Simulation summary

compound  symmetry  case  functional  remark  result
WNi7  Fm-3m  +0.8% uniaxial strain along [111]  GGA-PBEsol  doubtful: the run may have ended in a false, metastable or unconverged electronic or spin state  spin polarisation near the Fermi level -7.02 %; largest spin moment on one atom 0.133 μB; uniaxial stress, positive in tension 3.223 GPa
UNi2P2  I4/mmm  +2.25% uniaxial strain along [110]  rev-vdW-DF2  -  spin polarisation near the Fermi level 43.81 %; largest spin moment on one atom 1.545 μB
MnFe2CoNi2  Pmmm  on the lattice of MnFe2PtNi2  GGA-PBEsol  -  spin polarisation near the Fermi level -48.31 %; largest spin moment on one atom 3.289 μB
In2CoAu3Sn3  P3m1  on the lattice of In2AgAu3Sn3  GGA-PBEsol  doubtful  spin polarisation near the Fermi level -58.99 %
NiAgB2Br8  P-3m1  -  GGA-PBEsol  -  spin polarisation near the Fermi level -98.55 %; largest spin moment on one atom 0.840 μB
ZrTa3CrN5  R3m  -  r2SCAN meta-GGA  -  spin polarisation near the Fermi level 12.98 %
HfFe2Al  P4/mmm  P4/mmm order with 33% unlike pairs  r2SCAN meta-GGA  doubtful  spin polarisation near the Fermi level -43.02 %
Y2V2O7  Fd-3m  at 1.5 GPa  GGA-PBEsol  -  spin polarisation near the Fermi level 97.71 %; largest spin moment on one atom 1.003 μB
FeCl2F6  R-3  -  r²SCAN+D3(BJ)  -  spin polarisation near the Fermi level 99.99 %; largest spin moment on one atom 2.493 μB
AcMnTeO6  P-31c  -  GGA-PBEsol  -  spin polarisation near the Fermi level 63.70 %; largest spin moment on one atom 3.570 μB; energy relative to the P312 order 30.69 meV/atom
Y2FeAu  P4/mmm  -1.5% biaxial strain in the (001) plane  HSE06 hybrid DFT  -  spin polarisation near the Fermi level 8.23 %
MnFe6Ge  P-6m2  +1.2% uniaxial strain along [11-20]  r2SCAN meta-GGA  -  spin polarisation near the Fermi level -42.26 %; largest spin moment on one atom 3.388 μB; energy relative to the unstrained cell -64.56 meV/atom; uniaxial stress, positive in tension -5.983 GPa
Ca2FeN2  C2/m  -  GGA-PBEsol  not the ground state  spin polarisation near the Fermi level 4.35 %; shear modulus (Hill average) 46.80 GPa; Young's modulus (Hill average) 119.0 GPa; largest spin moment on one atom 1.448 μB; Poisson's ratio (Hill average) 0.271; longitudinal speed of sound in a polycrystal 6.352 km/s
ordered VSnS3.5Se0.5  P3m1  at 1 GPa  v2-sregTM  -  spin polarisation near the Fermi level 84.57 %; largest spin moment on one atom 1.231 μB
Na3Ag3Zn2NiO6  P31m  -  MN15-L  -  spin polarisation near the Fermi level -55.45 %; largest spin moment on one atom 1.918 μB
Co2Ga2Se5  P-3m1  on the lattice of Mn2Ga2Se5  HSE06 hybrid DFT  doubtful  spin polarisation near the Fermi level 100 %
Au5Ni4  C2/m  -  r2SCAN meta-GGA  doubtful  spin polarisation near the Fermi level -58.33 %
W2RuCo3  R-3m  -  r2SCAN meta-GGA  -  spin polarisation near the Fermi level -22.70 %
UPd4Sn  F-43m  -  GGA-PBEsol  -  spin polarisation near the Fermi level 60.54 %; shear modulus (Hill average) 52.87 GPa; Young's modulus (Hill average) 143.1 GPa; elastic constant C44 65.39 GPa; transverse speed of sound in a polycrystal 2.066 km/s; elastic Debye temperature 266.6 K
Fe2CuAl2Ga  I4/mmm  -  GGA-PBEsol  doubtful  spin polarisation near the Fermi level -6.61 %
Co2RuAl4  R3m  -  r2SCAN meta-GGA  -  spin polarisation near the Fermi level -13.44 %; largest spin moment on one atom 1.818 μB
NiGeS3  P-31m  -  vdW-DF  -  spin polarisation near the Fermi level 59.18 %; largest spin moment on one atom 0.618 μB
Sc4MoIr3  I4/mmm  -  r2SCAN meta-GGA  doubtful  spin polarisation near the Fermi level -50.38 %; largest spin moment on one atom 1.448 μB
Mn5Fe2Co3  P4/mmm  +2% biaxial strain in the (100) plane, other dimensions held  GGA-PBEsol  -  spin polarisation near the Fermi level 78.85 %; largest spin moment on one atom 2.720 μB; energy relative to the unstrained cell 13.18 meV/atom; mean in-plane stress, positive in tension 9.115 GPa